Simulation summary

[r2SCAN+rVV10] tetragonal (P42/nmc) HfO2 co-doped with 12.5 at.% Sc and 6.25 at.% W (cation basis), zero pressure, one Hf26Sc4W2O64 SQS (remark: the tetragonal cell is distorted, and is tetragonal only on average; the atoms moved further after the cell was relaxed, which leaves some stress): mean Sc charge state from Bader partitioning, positive for electron loss = 2.14 e, mean Hf charge state from Bader partitioning, positive for electron loss = 2.74 e, mean W charge state from Bader partitioning, positive for electron loss = 3.14 e, mean O charge state from Bader partitioning, positive for electron loss = -1.34 e